DFT results

| Crystal | Symmetry | System | Method | Result |
|---|---|---|---|---|
| ordered Si0.5Ge0.5 | P21/m | biaxially strained by -2% in the (001) plane | DFT-PBE | E_strain 9.960 meV per atom; avg. in-plane stress (+ = tension) -3.668 GPa |
| elpasolite caesium silver antimony chloride | - | +5.4% shear, axes [110] and [001] | TPSS | E_strain 2.282 meV per atom; τ 0.429 GPa |